DFT results

Q: What does DFT (PBEsol) give for Ga on the Si site (GaSi) (next to 2 Ge and 2 Si) in Si2GeSn [I212121] (site fraction 1/16)?
A: The substitution energy is 0.00 eV.

Task: estimate the DFT (LDA) result for Ni5As2 [Ibam].
Answer: average DOS within approximately ±0.4 eV of the Fermi level 0.686 states/eV per atom